Computed values

B1 SrO with 2 substitutional Be on the Sr sublattice per 16-formula-unit supercell, one quasi-random cell, stress-free, space group P-1 | r2SCAN+rVV10 (remark: not checked against measurements) | share of O in the valence band edge: 0.91 | share of Sr in the valence band edge: 0.09 | share of Sr in the conduction band edge: 0.92 | share of O in the conduction band edge: 0.08
anatase cell of 16 TiO2 units with 3 Sb and 1 Li occupying Ti positions, lowest arrangement found, stress-free, space group C2 | r2SCAN+rVV10 (remark: not checked against measurements) | share of O in the valence band edge: 0.97 | share of Ti in the conduction band edge: 0.91 | share of O in the conduction band edge: 0.08
perovskite SrTiO3 with 2 Na for Sr and 2 Nb for Ti in 8 formula units, one quasi-random cell, stress-free, space group P1 | r2SCAN+rVV10 (remark: not checked against measurements; functionals give different space groups) | share of O in the valence band edge: 0.98 | share of Ti in the conduction band edge: 0.67 | share of Nb in the conduction band edge: 0.24 | share of O in the conduction band edge: 0.07
TiO2 in the rutile structure with Ti partially replaced by Y and W (2 and 1, respectively, in 16 formula units), lowest arrangement found, stress-free, space group P1 | r2SCAN+rVV10 (remark: not checked against measurements; the rutile cell can't hold a distortion that may lower it) | share of O in the valence band edge: 0.98 | share of Ti in the conduction band edge: 0.78 | share of W in the conduction band edge: 0.13 | share of O in the conduction band edge: 0.08